First-principles data

Calculations on P-3m1 CaCd2Sb2(0001) on P4/nmm LaOF(101) with r2SCAN+rVV10 yield a work per unit area to separate the interface into two free surfaces of 0.595 J/m2, a minimum atom–atom distance between film and substrate of 2.30 angstrom and an interfacial dipole of 0.981 eV. With r2SCAN+rVV10, we obtain for R-3m LiPb(11-20) on top of R3m MoS2(0001) (remark: this method failed a lab check: work of separation) a work per unit area to separate the interface into two free surfaces of 0.466 J/m2. Calculations on P-3m1 Ni2In3(01-11) on top of Fm-3m HoAs(100) with r2SCAN+rVV10 yield a work per unit area to separate the interface into two free surfaces of 1.09 J/m2, a minimum atom–atom distance between film and substrate of 2.58 angstrom and a contact potential of 0.243 eV. With r2SCAN+rVV10, we obtain for Fm-3m LuN(100) on top of Fm-3m YN(100) a work per unit area to separate the interface into two free surfaces of 3.00 J/m2, a minimum atom–atom distance between film and substrate of 2.36 angstrom and an interfacial dipole of 0.526 eV. With r2SCAN+rVV10, we obtain for P6/mmm YCu5(10-10) on top of R-3m NaErS2(0001) (remark: this method failed a lab check: work of separation) a work per unit area to separate the interface into two free surfaces of 0.543 J/m2. Calculations on Fm-3m CaS(100) on I4/mmm Th2N2Te(102) with r2SCAN+rVV10 yield a work per unit area to separate the interface into two free surfaces of 0.913 J/m2, a minimum atom–atom distance between film and substrate of 2.41 angstrom and an interfacial dipole of -0.141 eV. Calculations on Pbcn W2C(010) on R-3m Ba2PCl(0001) with r2SCAN+rVV10 (remark: this method failed a lab check: work of separation) yield a work per unit area to separate the interface into two free surfaces of 0.993 J/m2. With r2SCAN+rVV10, we obtain for Fm-3m Al(110) on P63/mmc InGaO3(11-20) (remark: this method failed a lab check: work of separation) a work per unit area to separate the interface into two free surfaces of 2.09 J/m2. Calculations on P-3m1 BaMg2Sb2(10-11) on top of P42/mnm ZnSb2O6(100) with r2SCAN+rVV10 yield a work per unit area to separate the interface into two free surfaces of 1.22 J/m2, a minimum atom–atom distance between film and substrate of 1.89 angstrom and an interfacial dipole of -2.29 eV. With r2SCAN+rVV10, we obtain for Pa-3 RuSe2(100) on top of Pm-3m CsBr(100) a work per unit area to separate the interface into two free surfaces of 0.636 J/m2, a minimum atom–atom distance between film and substrate of 2.66 angstrom and an interfacial dipole of 0.377 eV. With r2SCAN+rVV10, we obtain for P-31m Ta2N(0001) on top of P63/m LaBr3(10-10) (remark: this method failed a lab check: work of separation) a work per unit area to separate the interface into two free surfaces of 0.821 J/m2. With r2SCAN+rVV10, we obtain for P63/mmc Ti2InN(10-10) on top of P63/mmc Ti2AlN(10-10) a work per unit area to separate the interface into two free surfaces of 3.84 J/m2, a minimum atom–atom distance between film and substrate of 2.07 angstrom and a contact potential of -0.115 eV. With r2SCAN+rVV10, we obtain for Pnma BaCO3(001) on top of Fd-3m Si(110), coincidence cell 3 a work per unit area to separate the interface into two free surfaces of 0.279 J/m2, a minimum atom–atom distance between film and substrate of 3.00 angstrom and an interfacial dipole of -0.876 eV. Calculations on Imm2 Cu2SnTe3(010) on Pnma YCuS2(001) with r2SCAN+rVV10 (remark: this method failed a lab check: work of separation) yield a work per unit area to separate the interface into two free surfaces of 0.298 J/m2. With r2SCAN+rVV10, we obtain for F-43m CuBr(110) on top of Fd-3m Ge(110) a work per unit area to separate the interface into two free surfaces of 0.996 J/m2, a minimum atom–atom distance between film and substrate of 2.28 angstrom and an interfacial dipole of 0.00575 eV. With r2SCAN+rVV10, we obtain for Cmce P(010) on top of Fm-3m CaO(100) a work per unit area to separate the interface into two free surfaces of 0.431 J/m2, a minimum atom–atom distance between film and substrate of 3.19 angstrom and an interfacial dipole of 0.565 eV.